First-principles data

Crystal & Case & Theory & Remark & Mean ICOHP of the intact back bonds to F before the modification (lifted surface Ti bonded to 3 F of the added atoms) [eV] & Mean ICOHP of the intact back bonds to F after the modification (lifted surface Ti bonded to 3 F of the added atoms) [eV] \\
\hline
fluorinated anatase TiO2(101), with 5.2 terminal F and 5.2 bridging F per nm², after replacing 2.6 O per nm² by 2 F each & 1.16 nm² cell & r2SCAN+rVV10 & a rebuilt layer, which a real surface needn't reach; from a provisional projection & -3.33 & -1.93 \\